Hg2AuIrRh2Y2 (Pmmm) was studied in r²SCAN+rVV10, where its net moment equals 0.00 μB/atom.
Within r²SCAN, AgMgSc (P-62m) is found to have a volume of 20.7 Å³/atom.
Pu5AgHg2 (Cmmm) was studied in r²SCAN, where its density equals 13.57 g/cm³, its energy above competing phases equals -6 meV/atom, its cohesive energy equals 2.72 eV/atom and its states at Fermi level equals 1.46 per eV per atom.
Within r²SCAN+U, V5O6 (R-3) is found to have a volume of 10.3 Å³/atom.